Simulation summary

r2SCAN predicts that the point defect Li_C in 4H-silicon carbide (4H phase, k site of the C sublattice, net charge +3, off-center relaxation of Li to a vacancy–interstitial-type geometry) has a distance from Li to Si (the 3rd to 5th nearest Si among the neighbors of Li and of its starting site) of 2.36 Å, a stretching force constant between Li and Si (the 3rd to 5th nearest Si among the neighbors of Li and of its starting site) of 3.6 eV/Å², a distance from Li to Si (the 6th nearest Si among the neighbors of Li and of its starting site) of 2.39 Å, a stretching force constant between Li and Si (the 6th nearest Si among the neighbors of Li and of its starting site) of 3.2 eV/Å², a distance from Li to Si (the 7th nearest Si among the neighbors of Li and of its starting site) of 3.69 Å and a stretching force constant between Li and Si (the 7th nearest Si among the neighbors of Li and of its starting site) of -0.1 eV/Å².